Calculated properties

## cobalt substituting for copper at the coincidence interface between Al-terminated θ-CuAl2(001) and O-terminated α-quartz SiO2(0001), most stable site, solute coverage 1 atom per 1.08 nm², 3:5 coincidence cell, 15° rotation, SiO2 strained 3.5% and -0.4%
r2SCAN meta-GGA results
remark: an idealized interface, with no sites tried inside the SiO2; the partner has distorted
minimum Co-Al distance from the solute: 2.34 angstrom
minimum Co-Cu distance from the solute: 2.46 angstrom
minimum Co-O distance from the solute: 3.21 angstrom
site volume of the Co solute from Voronoi tessellation: 11.4 Å^3